Calculated properties

Co$_{3}$Cu(111) surface (space group Pm$\bar{3}$m), 8.2 Å thick film by DFT-PBEsol => theoretical VBM–CBM gap 0.00 eV
ordered In$_{0.5}$Al$_{0.5}$N(11$\bar{2}$0) surface (space group P3m1), 6.7 Å thick film by hybrid DFT (HSE06) => theoretical VBM–CBM gap 2.13 eV [lab value: In0.5Al0.5N (alloy, wurtzite, P63mc): optical gap = 2.56 eV (film, sputtered on sapphire, degenerate n-type 10^20-10^21 cm-3, Burstein-Moss shifted)]
Sc$_{2}$AlN$_{3}$(10$\bar{1}$0) surface (space group P$\bar{3}$m1), 13.4 Å thick film by HSEsol => theoretical VBM–CBM gap 1.80 eV
strontium dichloride (SrCl$_{2}$), (010)-oriented film, approximately 13 Å thick by hybrid DFT (HSE06) => theoretical VBM–CBM gap 6.42 eV